DFT results

compound  space group  case  theory  remark  result  experiment
Pd₂Co₅Fe(112̄0) surface  P3m1  film 3.8 angstroms in thickness  HSE12  doubtful: the cells may be in different spin or electronic states, so their differences needn't come from the stated change  work function 4.33 eV  -
AlAu(0001) surface  P6₃/mcm  film 4.8 angstroms in thickness  HSEsol  doubtful: it includes the strain energy of another functional's geometry  surface energy 1.16 J/m2  -
Eu₂CN₂Cl₂(100) surface  C2/m  film 4.7 angstroms in thickness  PBEsol  -  electron affinity 1.90 eV  -
tricopper germanide (Cu₃Ge)  Pm3̄m  (311) surface plane, film 11.0 angstroms in thickness  optPBE-vdW  -  density of states within about 0.2 eV of the Fermi level 0.339 states/eV per atom  -
GaIn₇P₇Sb  Cm  neutral In vacancy (site 5 of 7), supercell size: 32 atoms  r2SCAN+rVV10  doubtful: the moment doesn't fit the electron count, so bands are partly filled on this k-mesh  net spin moment of the cell 2 μB; largest spin moment on one atom 0.364 μB  -
cubic barium metastannate  Pm3̄m  S incorporated on the O sublattice, with 4.17% sulfur  DD-r2SCANH  -  theoretical widest gap near the Fermi level 2.837 eV; theoretical gap between filled and empty levels 2.837 eV  undoped BaSnO3 (perovskite, Pm-3m): band gap 3.1 eV
Mo₃TaGe₄Si₄  Pm  -  HSE06  -  density of states within about 0.4 eV of the Fermi level 0.154 states/eV per atom  -
Ba2CuSi2O7  P-421m  Bi substituting for Si, 1 in 8  PBEsol  -  theoretical widest gap near the Fermi level 2.326 eV; theoretical gap between filled and empty levels 0.167 eV  -
Ga₃RhSc₄(110) surface  P4/mmm  film 9.3 angstroms in thickness  HSEsol  -  work function 3.97 eV  -
Cr₃WV₂  Cmmm  -  MACE-MPA-0 (machine-learned potential)  -  lowest optical phonon at the zone centre (negative if imaginary) 149.0 cm⁻¹  -
Sn2GeSi2  C2/m  -  PBEsol  -  density of states within about 0.2 eV of the Fermi level 0.057 states/eV per atom; shear modulus (Hill average) 37.33 GPa; Young's modulus (Hill average) 93.18 GPa; Poisson's ratio (Hill average) 0.248; Vickers hardness (empirical estimate) 5.637 GPa; longitudinal speed of sound in a polycrystal 4.862 km/s  -
Co2AgZn9  P4/mmm  neutral Ag-on-Co antisite, 48-atom cell, from the pure elements  PET-OMat-S (machine-learned potential)  -  formation energy 0.29 eV  -
SrLa2Bi9  P4/mmm  -  r2SCAN+SOC  -  density of states within about 0.4 eV of the Fermi level 0.621 states/eV per atom  -
tantalum disulphide (TaS₂)  R3m  -  r2SCAN+rVV10  -  lattice constant a 6.691 Å; lattice constant c 35.94 Å  -
Zn₃Cd₂Se₅  R3m  -  HSE06  -  theoretical band gap 1.73 eV  -
Ag₄SiGeS₆  Cm  -  r2SCAN  -  electron effective mass 0.23 m_e  -